First-principles data

Compound  Space group  System  Functional  Remark  Result
(0 0 1) SrMgGe3 surface  Cmcm, no. 63  film 4.0 angstroms in thickness  DFT (r2SCAN)  -  calculated VBM–CBM gap 0.00 eV
CoTiRhSe4  Cm  (010) surface, 7.0 Å film  DFT (r2SCAN)  -  mean nearest-neighbour distance 2.405 Å; height difference between the highest and lowest nuclei in the film 5.981 Å; separation of the closest pair of atoms 2.370 Å
NaBaGaF6  P312, no. 149  lead-on-sodium substitution (Pb_Na), substitution level 1/6  evGW0@r2SCAN  -  calculated width of the largest electronic gap close to EF 4.724 eV; calculated highest occupied to lowest unoccupied eigenvalue gap 3.870 eV
Mn3Au4  I4/mmm, no. 139  titanium-on-manganese substitution (Ti_Mn) (14-fold site), substitution level 1/15  DFT (r2SCAN)  not the ground state  density of states within about 0.4 eV of the Fermi energy 0.378 states/eV per atom; spin polarization near EF -13.51 %; total spin magnetic moment of the cell 59.92 μB; maximum spin magnetic moment on a single atom 4.290 μB
Sn2Ge2S3Se5  P3m1, no. 156  aluminum-on-tin substitution (Al_Sn) (next to 6 Se), substitution level 1/6  rVV10  doubtful: it relaxed to a cell whose proportions differ from the given one's by over 8%  ΔE_sub -0.79 eV
EuMgAl3  F222, no. 22  -  vdW-DF-cx+U+SOC  -  net magnetic moment μ 1.40 μB per atom
HgIn4P4S  R3m, no. 160  germanium-on-indium substitution (Ge_In) (site 2 of 4), substitution level 1/16  PET-OMAD-S (machine-learned potential)  -  ΔE_sub 0.47 eV
UPdGa  P-62m  Zn substituting for Pd (next to 6 Ga and 3 U), 11.1% Zn  DFT (r2SCAN)  -  density of states within about 0.4 eV of the Fermi energy 0.985 states/eV per atom; spin polarization near EF 54.62 %; total spin magnetic moment of the cell 23.7 μB; maximum spin magnetic moment on a single atom 2.357 μB
Ti2Pt3  Cmcm  (001) surface, 9.2 Å film  SG4  -  density of states within about 0.2 eV of the Fermi energy 0.680 states/eV per atom
WV2O6  P42/mnm  Ag substituting for W, 1 in 4  DFT-PBEsol  -  lattice parameter a 4.615 Å; cell length c 8.764 Å; mean distance between the dopant and its 6 nearest neighbours 2.212 Å; volumetric strain based on volume per atom 1.154 %
Cr2Ga2Se3S3  Cm, no. 8  -  optB88-vdW  -  net magnetic moment μ 0.60 μB per atom
TiSnPtS6  R3, no. 146  ultrathin sheet, 3-layer  rVV10  -  calculated minimum direct energy gap 0.771 eV
BaRuP  P4/nmm, no. 129  -  HISS  -  density of states within about 0.4 eV of the Fermi energy 0.417 states/eV per atom
Ru2RhAl3  P4/mmm, no. 123  -  r2SCAN+SOC  -  density of states within about 0.4 eV of the Fermi energy 0.551 states/eV per atom
(10-11) Mg6PtAg2 surface  P-3m1, no. 164  film 11.0 angstroms in thickness  DFT (r2SCAN)  -  density of states within about 0.2 eV of the Fermi energy 0.410 states/eV per atom
(1 0 0) CoPt4Ni4 surface  I4/mmm, no. 139  film 4.0 angstroms in thickness  hybrid DFT (HSE06)  doubtful  vacuum work function 4.44 eV
Ba2PdSe  R-3m  -  mBEEF  -  calculated VBM–CBM gap 1.30 eV
(1 1 0) Sc5RhAu4 surface  P4/mmm, no. 123  film 7.0 angstroms in thickness  hybrid DFT (HSE06)  -  calculated VBM–CBM gap 0.00 eV
MnCuGa  P-62m, no. 189  cadmium-on-gallium substitution (Cd_Ga), substitution level 1/9  DFT-PBEsol  -  lattice parameter a 7.018 Å; cell length c 2.733 Å; mean distance between the dopant and its 12 nearest neighbours 2.700 Å; volumetric strain based on volume per atom 1.947 %
(0 1 0) TaNbNi surface  Fddd, no. 70  film 6.3 angstroms in thickness  MACE-MPA-0 (machine-learned potential)  -  surface energy 2.34 J/m2
(1 0 0) HfTi2SiO8 surface  Imm2, no. 44  film 9.6 angstroms in thickness  TM  -  CBM depth below vacuum 5.89 eV
(1 0 0) B2NP surface  P-4m2, no. 115  film 7.2 angstroms in thickness  TPSS  -  valence band maximum below the vacuum level 4.83 eV
Mn6Co6WGe5  P-62m, no. 189  two widely spaced dopants  SevenNet-0 (machine-learned potential)  doubtful: the cell, or its vacuum, may be too small for this result  defect–defect interaction energy (negative if attractive) 0.162 eV
BeCdZn2S4  Cm  Se substituting for S (site 1 of 8), 1 in 16  hybrid DFT (HSE06)  doubtful: it includes the strain energy of another functional's geometry  ΔE_sub 0.26 eV